DFT results

Within r2SCAN+rVV10, K2SiTe3 (Cmc21, #36) is found to have a calculated density of 3.21 g/cc, a formation energy ΔEcp relative to the most competing phases of 91 meV per atom and a cohesive energy of the solid of 3.06 eV/atom.

LiSiC (P-3m1) was studied in r2SCAN+rVV10, where its calculated density equals 2.10 g/cc, its formation energy ΔEcp relative to the most competing phases equals 118 meV per atom, its cohesive energy of the solid equals 4.87 eV/atom and its electronic density of states at the Fermi level N(EF) equals 0.03 per eV per atom.

Sc2PbC (P63/mmc) was studied in r²SCAN, where its calculated density equals 6.81 g/cc, its formation energy ΔEcp relative to the most competing phases equals -72 meV per atom and its electronic density of states at the Fermi level N(EF) equals 0.51 per eV per atom.

Within r²SCAN, K2Be(CN2)2 (I-42d, #122) is found to have a calculated density of 2.04 g/cc and a cohesive energy of the solid of 5.03 eV/atom.

Li2BiInSe4 (I-4m2, #119) was studied in r2SCAN+rVV10, where its calculated density equals 5.95 g/cc, its cohesive energy of the solid equals 3.27 eV/atom and its electronic density of states at the Fermi level N(EF) equals 0.036 per eV per atom.

Li2MgBi (F-43m, #216) was studied in r²SCAN, where its calculated density equals 4.62 g/cc, its formation energy ΔEcp relative to the most competing phases equals 216 meV per atom, its cohesive energy of the solid equals 2.09 eV/atom and its electronic density of states at the Fermi level N(EF) equals 0.27 per eV per atom.

Within r²SCAN, InMo3Te3 (P63/m, #176) is found to have a calculated density of 7.10 g/cc, a formation energy ΔEcp relative to the most competing phases of -4 meV per atom and a cohesive energy of the solid of 4.02 eV/atom.

LiCN2H (R3, #146) was studied in r²SCAN, where its calculated density equals 1.68 g/cc, its formation energy ΔEcp relative to the most competing phases equals 45 meV per atom and its cohesive energy of the solid equals 4.66 eV/atom.

Cs2Rb3AgSb2 (R3m, #160) was studied in r2SCAN+rVV10, where its calculated density equals 4.34 g/cc, its formation energy ΔEcp relative to the most competing phases equals -1 meV per atom and its cohesive energy of the solid equals 2.14 eV/atom.

Within r²SCAN, KNa(N3)2 (Cmme, #67) is found to have a calculated density of 2.11 g/cc, a formation energy ΔEcp relative to the most competing phases of 22 meV per atom and a cohesive energy of the solid of 3.97 eV/atom.

Within r²SCAN, LiGeTaO5 (Cc) is found to have a calculated density of 5.64 g/cc, a formation energy ΔEcp relative to the most competing phases of 5 meV per atom and a cohesive energy of the solid of 5.97 eV/atom.

SbSiTe3 (R-3) was studied in r2SCAN+D4, where its calculated density equals 5.40 g/cc.

SrZrN2 (R-3m, #166) was studied in r2SCAN+rVV10, where its calculated density equals 5.94 g/cc, its formation energy ΔEcp relative to the most competing phases equals -98 meV per atom and its cohesive energy of the solid equals 6.02 eV/atom.

Within r2SCAN+rVV10, LiRaCl3 (Pm-3m, #221) is found to have a calculated density of 4.82 g/cc, a formation energy ΔEcp relative to the most competing phases of 4 meV per atom and a cohesive energy of the solid of 4.07 eV/atom.

Within r²SCAN, KSiBH6 (R3m, #160) is found to have a calculated density of 1.20 g/cc, a formation energy ΔEcp relative to the most competing phases of 56 meV per atom and a cohesive energy of the solid of 3.11 eV/atom.

Within r²SCAN, Ti2HgC (P63/mmc, #194) is found to have a calculated density of 8.70 g/cc, a formation energy ΔEcp relative to the most competing phases of -18 meV per atom, a cohesive energy of the solid of 5.04 eV/atom and an electronic density of states at the Fermi level N(EF) of 0.43 per eV per atom.